Calculated properties

1. InGaAsSb in #17: hybrid DFT (HSE06) (remark: doubtful: it includes the strain energy of another functional's geometry) formation energy -0.28 eV per atom
2. Zr₆Ru₂LiZn₃ in #107: LDA (VWN) (remark: doubtful: it includes the strain energy of another functional's geometry) energy of mixing from Zr3RuZn2 and Zr3RuLi2 in the P4/mmm structure -25.26 meV/atom